Calculated properties

According to harmonic transition-state theory on optB88-vdW//rev-vdW-DF2, the loss of one I atom from adsorbed MoO2I2 to the Mo(321) surface, leaving MoO2I* and I*, at an oxygen precoverage of 10.8 atoms per nm² (slab area 1.11 × 10⁻¹⁴ cm² per cell) (remark: the same calculation in rev-vdW-DF2 missed its lab check on clean surfaces' barriers; the layer rearranges into a higher form than its reference, and a lower one may exist; may be too fast, as any rise to the separated fragments isn't counted) has a log10 of the reactive sticking probability at 300 °C, assuming no blocking by the layer of 0.0.
At the harmonic transition-state theory on optB88-vdW//rev-vdW-DF2 level, the reaction Rh(C2H4)2(acac)* → Rh(C2H4)2* + acac* on Rh(111) precovered with 10.2 H per nm² (1.57 nm² cell, acac: acetylacetonate) (remark: the same calculation in rev-vdW-DF2 missed its lab check on clean surfaces' barriers; any barrier to entering the layer is left out; may be too fast, as any rise to the separated fragments isn't counted) shows a log10 of the reactive sticking probability at 300 °C, assuming no blocking by the layer of 0.0.